Computed values

SiFI₂* -> SiFI* + I* on PtSi(011) with Si termination, in the b < a < c setting was studied in r²SCAN+rVV10//rev-vdW-DF2 (remark: not checked against measurements), where its reaction energy (each species adsorbed separately) equals -0.46 eV.

HfO₂ in the tetragonal P42/nmc structure with Sc replacing 6.25% of the cations, charge-balanced by vacancies on 1.56% of the O sites (clamped to the polar phase's (001) plane at -2% biaxial strain, in its own lowest orientation, one quasi-random Hf30Sc2O63 cell) was studied in r²SCAN+rVV10, where its mean Born effective charge of Sc equals 3.96 e, its mean Born effective charge of Hf equals 5.28 e and its mean Born effective charge of O equals -2.64 e.

(benzene)(1,3-cyclohexadiene)ruthenium adsorbed on a full inhibitor layer of aniline (bound by aniline → C6H6N* + ½ H2; 4.5 per nm²), less one molecule per cell, on pristine (100) surface of TiN (1.78 nm² cell, gas at 10 Pa) was studied in transition-state theory on optB88-vdW//r²SCAN+rVV10 (remark: not checked against measurements; its electronic state is in doubt; with estimated vibrations), where its log10 of the equilibrium fractional coverage by the intact molecule, ignoring reactions (250 °C) equals -6.6.

The reaction SiH2Cl* → SiHCl* + H* (decomposition of an adsorbed fragment; the group's H moves to a surface Si atom that is three or more bonds from its site, and its Si atom bonds to a surface Si atom that is two bonds from its site) at the two atoms of one dimer (Si-SiH2Cl and Si-Cl) on otherwise adsorbate-free Si(001)-2×1 at +3.0% in-plane strain (2.51 nm² cell) was studied in rev-vdW-DF2//r²SCAN+rVV10 (remark: r2SCAN+rVV10 missed its lab check on barriers; a bare dimer is flat rather than buckled in some state; a lower path may exist; on this stretched face a flat dimer may be lower), where its activation barrier equals 1.30 eV and its reverse barrier equals 2.08 eV.

Diffusion of W-site Ti via W vacancies in W (path: the lowest for long-range travel) was studied in PBEsol (remark: a rival form or path lies close; this method missed its lab check), where its migration barrier at a hydrostatic volume change of -1.5% equals 1.818 eV, its migration barrier at a hydrostatic volume change of +1.5% equals 1.756 eV, its migration barrier at -2% biaxial strain in the (110) plane in the most favourable orientation equals 1.717 eV, its migration barrier at +2% biaxial strain in the (110) plane in the most favourable orientation equals 1.634 eV, its migration barrier at -1% strain under uniaxial stress along [100] in the most favourable orientation equals 1.784 eV and its migration barrier at +1% strain under uniaxial stress along [100] in the most favourable orientation equals 1.769 eV.

SiH₂OCH₃ on Si-terminated NbSi₂(101̄2) was studied in optB88-vdW//rev-vdW-DF2 (remark: the same calculation in rev-vdW-DF2 missed its lab check; the surface itself rearranges), where its formation energy (against CH4(g), H2O(g), SiH4(g) and H2(g)) equals -0.85 eV.

Within HSE06, Al_Si in quartz (SiO₂) [P3₂21] (charge 0, spin 1/2, about C1 symmetry, nucleus: Si with 4 O at 1.60 to 1.62 Å, 3.99 Å from the atom with the most spin) (remark: HSE06, which gave the structure, may spread the hole too far; the isotropic part lacks core polarization) is found to have a principal ²⁹Si hyperfine value (smallest in size) of 5.66 MHz, a principal ²⁹Si hyperfine value (middle in size) of 7.47 MHz and a principal ²⁹Si hyperfine value (largest in size) of 7.73 MHz.

Within rev-vdW-DF2//r²SCAN+rVV10, the reaction Ru(C6H6)(chd) → Ru(C6H6)* + chd (Ru(C6H6)(chd) = (benzene)(1,3-cyclohexadiene)ruthenium) on model native oxide of Mo: a-MoO₃, 4.1 OH nm⁻² (1.46 nm² cell) (remark: not checked against measurements; one patch of a glass that a learned potential made) is found to have a reaction energy (from the separated reactants to the separated products) of -0.30 eV.

Sb adatom on free-standing monolayer 2H-WS₂ was studied in r²SCAN+rVV10, where its most stable charge with Fermi level in mid gap equals 0.00 e.

the surface reaction COH_ads → OH_ads + C_ads at the Al/Sc-terminated (111) surface of Al₃Sc was studied in optB88-vdW//rev-vdW-DF2 (remark: not checked against measurements; an adsorbed atom has sunk below the surface), where its reaction energy (each species adsorbed separately) equals -2.39 eV.

Within r2SCAN, polar orthorhombic (Pca21) ZrO2 with Y on 6.25% of the cation sites, Ga on 6.25% of the cation sites and compensating vacancies on 3.12% of the O sites (stress-free, one quasi-random Zr28Y2Ga2O62 cell) (remark: not checked against measurements) is found to have a lattice constant a of 5.270 Å, a lattice constant b of 5.092 Å and a lattice constant c of 5.107 Å.

The reaction Hf(NMe2)4 → HfC8H24N4(H)* (in which the surface's O-H bond parts, with what it took from the surface in brackets; Hf(NMe2)4 = tetrakis(dimethylamido)hafnium) at a full inhibitor layer of methoxytrimethylsilane (bound by SiMe3(OMe) + H* → SiC3H9* + CH4O; 2.5 per nm²) on amorphous HfO₂ with 6.7 OH/nm² (1.19 nm² cell, gas at 10 Pa) was studied in transition-state theory on r²SCAN+rVV10 (remark: not checked against measurements; a product has no bond to the surface, and might desorb; an unconfirmed saddle; one patch of a glass that a learned potential made; the product can fall back, so it assumes a further step that takes 1 s; with estimated vibrations), where its log10 of the net rate per site in s⁻¹, ignoring competing reactions (150 °C) equals -13.6, its log10 of the net rate per site in s⁻¹, ignoring competing reactions (250 °C) equals -15.0 and its log10 of the net rate per site in s⁻¹, ignoring competing reactions (350 °C) equals -15.9.

Within detailed balance with unit sticking on RPBE//rev-vdW-DF2, O2 adsorbed on Si-terminated C49-TiSi2(021) (axes a < c < b) (remark: the same calculation in rev-vdW-DF2 missed its lab check on binding energies; some starts fell apart, so it may be short-lived) is found to have a log10 of the desorption rate constant in s⁻¹ (200 °C) of -5.2, a log10 of the desorption rate constant in s⁻¹ (300 °C) of -1.5 and a log10 of the desorption rate constant in s⁻¹ (400 °C) of 1.1.

Within rev-vdW-DF2 with spin-orbit coupling, a stack of MoS2, MoS2 and WS2 (bottom to top) in AbA BcB AbA stacking (sites lettered from the bottom, anions in capitals, strained to a common lattice) (remark: not checked against measurements) is found to have a valence band maximum relative to the vacuum above (at Γ) of -5.485 eV, a share of the valence band maximum on layer 1 from the bottom of 16 %, a share of the valence band maximum on layer 2 from the bottom of 57 %, a share of the valence band maximum on layer 3 from the bottom of 27 %, a conduction band minimum relative to the vacuum above (at 0.53 of the way from Γ to K) of -4.436 eV and a share of the conduction band minimum on layer 1 from the bottom of 46 %.

the decomposition of adsorbed SiBr₂N(CH₃)₂ to adsorbed SiBrN(CH₃)₂ and adsorbed Br on the silicon-terminated (101̄1) face of hexagonal MoSi₂ was studied in optB88-vdW//rev-vdW-DF2 (remark: the same calculation in rev-vdW-DF2 missed its lab check), where its activation barrier from the adsorbed reactant equals 0.16 eV.

Within PBE0-D3(BJ)//ωB97X-D3(BJ), dissociative electron attachment to gas-phase RhCl yielding Cl⁻ and Rh (remark: not checked against measurements; a ground state's spin is unsure; an atom's spin-orbit lowering may be too small) is found to have a thermochemical threshold energy at 0 K of -0.01 eV.

Mo(CO)6 adsorbed on a full inhibitor layer of CF3COOH (bound by CF3COOH + OH* → C2O2F3* + H2O; 3.6 per nm²) on amorphous Al₂O₃ with 7.2 OH/nm² (1.11 nm² cell, gas at 10 Pa) was studied in transition-state theory on rev-vdW-DF2//r²SCAN+rVV10 (remark: not checked against measurements; one patch of a glass that a learned potential made; the slab has a lower form; with estimated vibrations), where its log10 of the equilibrium fractional coverage by the intact molecule, ignoring reactions (250 °C) equals -8.9.

Within HSE06 ΔSCF on r²SCAN geometries, the nearest metal to an H on metal at an O vacancy holding one H (charge -1; with two electrons trapped on metals) in amorphous indium-gallium oxide (1:1 In:Ga) (remark: not checked against measurements; a learned potential made the glass; some sites may ionize in a larger cell; most sites are probably less stable than at charge +1) is found to have a scatter (1σ) of the core-level Ga 2p binding-energy shift (over 7 sites where that is Ga) of 0.19 eV.

An O atom (bonded to 3 In and 1 Ga; 3.01 Å from the defect) at an O vacancy holding one H (charge +1; as H on metal; the missing O was bonded to 4 In; nearest metals In at 2.2 Å, In at 2.3 Å, In at 2.5 Å, In at 2.5 Å and Ga at 3.5 Å) in amorphous InGaZnO4 of low density (5.53 g/cm³) was studied in r2SCAN (remark: such values missed their lab check; a learned potential made the glass), where its quadrupole coupling C_Q of ¹⁷O equals -2.78 MHz and its field-gradient asymmetry η equals 0.88.

Within RPA@PBEsol//r²SCAN+rVV10, EtOH adsorbed on Ru(0001), with a quarter layer of O in hcp hollows (2×2) (coverage 0.99 per nm², intact) (remark: not checked against measurements) is found to have an adsorption energy (negative if bound) of -0.97 eV.

the gas-phase ligand exchange BCl3 + SiH(CH3)3 → BHCl2 + SiCl(CH3)3 was studied in r²SCAN-D4//ωB97X-D3(BJ) (remark: not checked against measurements), where its reaction enthalpy at 298 K equals -39.0 kJ/mol.

Within ωB97M-V//ωB97X-D3(BJ), the gas-phase reaction e + NiF(OH) → Ni(OH) + F⁺ + 2e (remark: not checked against measurements) is found to have a thermochemical threshold energy at 0 K of 22.52 eV.

single Co atom on freestanding 1T-PtSe₂ monolayer with two Se vacancies at nearest sites on opposite faces (where it lands) was studied in r²SCAN+rVV10, where its Bader charge of Co equals 0.59 e, its Hirshfeld moment of Co equals 2.24 μB, its net spin moment equals 3 μB and its shortest Co-Pt distance equals 2.39 Å.

An O atom (bonded to 3 In; 2.56 Å from the defect) at an O vacancy holding one H (charge -1; as H on metal; the missing O was bonded to 3 In; nearest metals In at 1.5 Å, In at 2.1 Å, In at 2.4 Å, Zn at 2.4 Å and In at 3.6 Å) in amorphous In-Zn oxide (In:Zn = 2:1) was studied in r2SCAN (remark: not checked against measurements; a learned potential made the glass; it may ionize in a larger cell; metals trap two of the electrons, and in HSE06 such forms are almost never as stable as charge +1; includes a lasting rearrangement of the glass; without the cell's charged background, about 0.2 eV higher per unit of positive charge; with the core hole its sign may differ), where its initial-state O 1s binding-energy shift (relative to its element's mean in the defect-free film) equals -0.50 eV and its initial-state O 1s binding-energy shift (relative to the same atom without the defect) equals -0.34 eV.

Within PBEsol ΔSCF on r²SCAN+rVV10 geometries, an N atom (in C6H18HfN3; bonded to 2 C and Hf; N-C 1.45 Å, N-Hf 2.04 Å) of the adsorbed product of the step Hf(NMe2)4 → Hf(NMe2)3* + NMe2* on clean rutile TiO₂(110) (coverage 0.87 per nm²) (remark: not checked against measurements; the product may have lower forms) is found to have a core-level N 1s binding-energy shift (relative to N bonded to 2 C and Hf in gaseous Hf(NMe2)4) of 0.41 eV.

Within CCSD(T)//PBE0-D3(BJ), the gas-phase reaction SiH3Cl → SiHCl + H2 (remark: the same calculation in ωB97M-V missed its lab check) is found to have an activation enthalpy at 298 K (one step) of 265.0 kJ/mol.

An N atom (bonded to O, and to 3 Mo of the surface) of intact adsorbed NO on Mo(110) with half a monolayer of O adsorbed at three-fold hollows in a (2×1) pattern (coverage 0.89 per nm²) was studied in r²SCAN+rVV10 (remark: a bond of the surface opens), where its bond length N-O equals 1.36 Å, its shortest bond length N-Mo (to the surface) equals 2.00 Å, its longest bond length N-Mo (to the surface) equals 2.14 Å and its height above the adsorbate-free surface's top heavy atom equals 0.1 Å.

Within ωB97M-V/SMD//B3LYP-D4, the second transition state in the aqueous cleavage of the B-F bond of [B(OH)3-F]⁻ by acid hydrolysis with H3O⁺ (3 further explicit waters, etchant at 1 mol/L, dissociative path; at this point: B-O forms and H transfer) is found to have an intrinsic atomic orbital charge on the central B of 0.94 e, an intrinsic atomic orbital charge on the leaving F of -0.61 e and a B-O Wiberg bond order (forming bond) of 0.30.

Within ωB97M-V//r²SCAN+rVV10, pyrrole adsorbed on hydroxylated monoclinic ZrO2(-111), with 4.5 bridging OH per nm² (coverage 0.75 per nm², intact) (remark: not checked against measurements) is found to have an adsorption energy (negative if bound) of -1.03 eV.

Within LAK on r²SCAN geometries, a Zn atom (bonded to 5 O; 3.73 Å from the defect) at interstitial H (charge +1; as a hydroxyl; nearest metals Zn at 2.3 Å, In at 2.6 Å, In at 2.6 Å, Zn at 2.6 Å and In at 3.0 Å) in amorphous In-Ga-Zn-O (In:Ga:Zn = 4:2:3) (remark: such values missed their lab check; a learned potential made the glass; the structure isn't a minimum in HSE06; includes a lasting rearrangement of the glass) is found to have a quadrupole coupling C_Q of ⁶⁷Zn of -14.3 MHz.

Within optB88-vdW//rev-vdW-DF2, Ta(CH₃O)₅ on Al-terminated Al₃Ta(110) with 17.2 preadsorbed Al atoms per nm² (1.86 nm² cell) (remark: the same calculation in rev-vdW-DF2 missed its lab check on clean surfaces; an adsorbed state may be short-lived) is found to have a change in adsorption energy from the clean surface (positive if weaker) of 1.21 eV.

perovskite CaTiO3 with 1 Ti vacancy and 2 O vacancies in 8 formula units (lowest arrangement found, stress-free) was studied in LDA (remark: not checked against measurements), where its energy relative to 0.875 perovskite CaTiO3 + 0.125 rock-salt CaO equals 440.6 meV per formula unit.